crystal & space group & case & functional & result \\
\hline
WNbS$_2$Se$_2$ & Cm, #8 & - & r2SCAN+D3(BJ) & density of states N(E) averaged over approximately E$_F$ ± 0.4 eV 0.386 states/eV per atom \\
NiCu intermetallic & R$\bar{3}$m, #166 & Co$_{Ni}$ (next to 3 Cu and 9 Ni), 6.25% Co doping & GGA-PBEsol & density of states N(E) averaged over approximately E$_F$ ± 0.4 eV 0.964 states/eV per atom; spin polarization around the Fermi energy -25.89 %; maximum local spin moment 1.710 μB \\
Y$_5$Ag$_2$In intermetallic & I4/mcm, #140 & Hg$_{In}$, 1 out of 4 & GGA-PBEsol & density of states N(E) averaged over approximately E$_F$ ± 0.4 eV 1.246 states/eV per atom \\
MoSi$_7$C$_8$ & I$\bar{4}$m2, #119 & Bi$_{Si}$ (site 2 of 2), 1 out of 14 & HISS & density of states N(E) averaged over approximately E$_F$ ± 0.4 eV 0.113 states/eV per atom; spin polarization around the Fermi energy 26.84 %; total spin moment per cell 4.338 μB; maximum local spin moment 1.254 μB \\
Ba2Bi2O7 & Imma & Cs substituting for Ba (site 2 of 2), 1 in 8 & GGA-PBEsol & density of states N(E) averaged over approximately E$_F$ ± 0.4 eV 0.486 states/eV per atom \\
palladium germanide Pd$_2$Ge & P31m, #157 & Li$_{Pd}$ (11-fold site), 1 out of 18 & GGA-PBEsol & density of states N(E) averaged over approximately E$_F$ ± 0.4 eV 0.206 states/eV per atom \\
Y$_2$TaPd$_9$ intermetallic & P4/mmm, #123 & neutral Ta$_{Pd}$ (site 4 of 4), supercell size: 24 atoms & GGA-PBEsol & density of states N(E) averaged over approximately E$_F$ ± 0.4 eV 0.445 states/eV per atom \\
Sc$_2$FeCo$_3$ intermetallic & R$\bar{3}$m, #166 & Au$_{Fe}$, 1 out of 4 & r²SCAN & density of states N(E) averaged over approximately E$_F$ ± 0.4 eV 0.816 states/eV per atom; spin polarization around the Fermi energy -45.72 %; maximum local spin moment 2.618 μB \\